Calculated properties

gas-phase dissociation GaMeI2⁺ → GaMeI + I⁺
functional: ωB97M-V//ωB97X-D3(BJ)
remark: not checked against measurements
D(0 K): 4.33 eV

aqueous cleavage of the Ga-O bond of Ga(OH)2(H2O)-OSn(OH)3 (a cluster model of an oxide of In, Ga, Zn or Sn, such as IGZO or ITO) by oxalic acid, 3 further explicit waters, etchant at 1 mol/L, a path on which the metal first binds the new group
functional: ωB97M-V/SMD//B3LYP-D4
remark: this method missed its lab check; includes the metal's uptake of water; the metal may hold too few waters; forms with a further bridge, which can be much lower, were left out
reactant-complex free energy at 25 °C, referenced to the free reactants: -67.5 kJ mol⁻¹
Gibbs free energy of the first transition state (Ga-O bond formation) relative to the separated reactants at 25 °C: -62.8 kJ mol⁻¹
free-energy difference at 25 °C (first intermediate, with the bond intact and a non-water entering group attached to the metal, minus separated reactants): -82.7 kJ mol⁻¹
relative free energy of TS2 at 25 °C (Ga-O bond formation, separated reactants taken as zero): -72.1 kJ mol⁻¹
ΔG of the second intermediate vs. separated reactants (bond intact, new ligand other than H2O on the metal, 25 °C): -134.0 kJ mol⁻¹
Gibbs free energy of TS3 (Ga-O bond cleavage) relative to the separated reactants at 25 °C: -72.8 kJ mol⁻¹

OH* dissociation to H* and O* on the Ru(10-15) surface
functional: rev-vdW-DF2
remark: this method missed its lab check
Ea from the adsorbed reactant: 0.87 eV

TaN [P-6m2], free-standing 0.72 nm thick (0001) film, 5 atomic layers, both faces Ta-terminated, with 6.7 N atoms/nm² adsorbed in an ordered layer on the top face
functional: r2SCAN
density of states at the Fermi energy per conductor atom: 0.482 states/(eV atom)

Ga-Zn-O in the amorphous phase (Ga:Zn at. ratio 1:1), O atom (bonded to 3 Ga; 2.62 Å from the defect) at an O vacancy holding one H (charge +1; as H on metal; the missing O was bonded to 3 Ga; nearest metals Ga at 1.7 Å, Ga at 2.0 Å, Ga at 2.7 Å, Zn at 3.2 Å and Zn at 3.2 Å)
functional: r2SCAN
remark: such values missed their lab check; a learned potential made the glass
¹⁷O quadrupole coupling constant (C_Q): 6.05 MHz
electric field gradient asymmetry parameter: 0.12

4H-CSi, La on the C site, 4H polytype, hexagonal (h) C site, charge -1, La relaxed off the site
functional: HSE06 (partly with r2SCAN force constants) + T-matrix
remark: not checked against measurements; the defect's scattering is probably a little low; a weak resonance can come from the cell's size; from a small supercell, whose images affect the defect strongly
resonance frequency for phonon scattering: 3.5 THz

monoclinic O₂Zr, N on the O site, charge -1, at a 4-fold site of O, C1 symmetry
functional: r2SCAN
⟨d(N–Zr)⟩ over 4 Zr neighbors of the defect N: 2.154 angstrom
net μ_spin: 0 μB

O vacancy with added 2 F near the interface of Al2O3 on Al0.25Ga0.75N(0001), 1.1 Å into the amorphous Al2O3 from interface 2, the N face, (000-1), of Al0.25Ga0.75N against Al2O3
functional: r2SCAN
remark: one site in one model; shallow levels aren't counted
charge state stable throughout the band gap of Al₀.₂₅Ga₀.₇₅N: 0.00 e